When Sn5In6 [C2/m] is calculated with DFT (r2SCAN), the bare conduction-electron plasma energy Ep is 6.08 eV, the lowest bare plasma energy over all polarisations is 5.26 eV, the energy of the lowest-lying plasmon is 12.10 eV, the Q_LSP (−ε′/ε″) at 633 nm is 1.4, the solar absorptance of an opaque sample is 17 % and the daylight transmission at 10 nm thickness is 14 %.
When KAcSeS [R3m] is calculated with hybrid DFT (HSE06), the calculated band gap is 3.5 eV.
When IrScSi2 [Pnma] is calculated with DFT (r2SCAN), the mean Bader effective charge QB of Sc is 1.57 e, the mean Bader effective charge QB of Ir is -1.87 e and the mean Bader effective charge QB of Si is 0.15 e.
When Ga4PtSc5 [P4/mmm] is calculated with DFT (r2SCAN), the unscreened plasma frequency is 3.29 eV, the √⟨v_F²⟩ is 4.74 ×10⁵ m/s, the resistivity–mean free path product (ρλ) is 23.1 ×10⁻¹⁶ Ω m², the lowest free-carrier plasma energy is 2.29 eV, the maximum plasma energy ħω_p is 3.69 eV and the product of bulk resistivity and mean free path (ρ0λ) along the optimal axis is 18.7 ×10⁻¹⁶ Ω m².
When InCuPd2Sc4 [R-3m] is calculated with DFT (r2SCAN), the absorption cross section per particle volume (C_abs/V) for a small sphere immersed in water, 400 to 700 nm is 23 μm²/μm³ and the absorption cross section per particle volume (C_abs/V) for a small sphere immersed in water, 700 to 1350 nm is 10 μm²/μm³.
When ZrY2CaN4 [P2/m] is calculated with DFT (r2SCAN), the E_form is -1.8 eV/atom.
We ran r²SCAN with spin–orbit coupling on Sn4Ca3SrO12 [Pm] and found that its valence-band spin splitting is 1 meV and its spin splitting ΔCB is 0.00 meV.
We ran r²SCAN+rVV10 on AuMgRbS2 [Cmme] and found that its magnitude of CQ(Mg) is 7.18 MHz, its highest Mg NQR frequency is 2.15 MHz, its EFG tensor eigenvalue Vzz for S is 8.53 ×10²¹ V/m², its η of the EFG at S is 0.18, its magnitude of CQ(S) is 14.3 MHz and its highest S NQR frequency is 7.20 MHz.
We ran r²SCAN+rVV10 on C8H4BrNO3 [Pna2_1] and found that its average volume per atom is 11 Å³ per atom.
We ran DFT (r2SCAN) on AlIrLa [Pnma] and found that its shear modulus of elasticity is 25.6 GPa, its tensile modulus is 70.8 GPa, its lateral contraction ratio ν is 0.38, its ρ_calc is 9.43 g/cc, its hydrostatic bulk modulus is 99.7 GPa and its A^U is 1.1.
When BiCrS2 [R-3m] is calculated with DFT (r2SCAN), the Fermi-level DOS projected onto Bi 6s orbitals (per eV per Bi atom) is 0.027, the Fermi-level DOS projected onto Bi 6p orbitals (per eV per Bi atom) is 0.40, the Fermi-level DOS projected onto Cr 3d orbitals (per eV per Cr atom) is 0.033 and the Fermi-level DOS projected onto S 3p orbitals (per eV per S atom) is 0.019.
We ran r²SCAN+rVV10 on C10H8N2O4Zn [P-1] and found that its K0 is 16 GPa.
We ran DFT (r2SCAN) on NdCu2Ge2 [I4/mmm] and found that its C11 is 194 GPa, its C12 is 50.8 GPa, its C13 is 75.2 GPa, its C33 is 173 GPa, its C44 is 69.0 GPa and its C66 is 54.8 GPa.
When Mn2MoGa [P4/mmm] is calculated with DFT (r2SCAN), the lightness (L*) is 76, the CIELAB a* is -3, the b* value is -1 and the C*ab is 3.
We ran r²SCAN+rVV10 on tellurium(IV) oxide [Pnma] (remark: elastically unstable) and found that its C44 is -2.6 GPa, its C55 is 16.0 GPa and its C66 is -84.1 GPa.
When HgCu2SiSe2S2 [Fmm2] is calculated with hybrid DFT (HSE06), the calculated band gap is 1.3 eV.
We ran DFT (r2SCAN) on InGd3S6 [Pnnm] and found that its calculated band gap is 1.4 eV.
We ran r²SCAN+rVV10 on magnesium telluride [Pm-3n] and found that its hull distance is 138 meV/atom, its cohesive energy is 3.05 eV/atom, its ρ_calc is 3.04 g/cc and its ΔHf (incl. SOC) is -0.882 eV/atom. Measurements on MgTe (phase not stated) find a cohesive energy of 132 kcal/mol (four-coordinate structure) and a formation enthalpy of -50 kcal/mol (298 K). Measurements on MgTe (wurtzite, P63mc) find a density of 3.86 g/cm³ (calculated density).
We ran DFT (r2SCAN) on VCdSbO6 [P-31c] and found that its average volume per atom is 12 Å³ per atom.
We ran r²SCAN+rVV10 shifted to the HSE06 gap on C9H8N2O7S [P-1] and found that its index of refraction at 32° to the a-axis for a wavelength of 589 nm is 1.59, its refractive index at 589 nm in a direction 56° from the b axis is 2.08 and its refractive index (589 nm, 23° from c) is 2.22.
When Al4CuLa3 [Pmmn] is calculated with DFT (r2SCAN), the real part of the dielectric function at 633 nm is -2.1 and the imaginary part of the dielectric function at 633 nm is 22.
When Ag3Na2Br8 [C2/m] is calculated with r²SCAN+rVV10, the calculated band gap is 0.0 eV.
When Pd8Ca3Ba [P3m1] is calculated with DFT (r2SCAN), the bare conduction-electron plasma energy Ep is 2.44 eV, the lowest bare plasma energy over all polarisations is 1.94 eV, the energy of the lowest-lying plasmon is 8.42 eV, the solar absorptance of an opaque sample is 45 %, the daylight transmission at 10 nm thickness is 25 % and the width of the photon-energy range with hyperbolic dispersion is 0.00 eV.
When MgFe2F6 [Pnnm] is calculated with r²SCAN+U, the magnetization M is 0.0 μB/atom.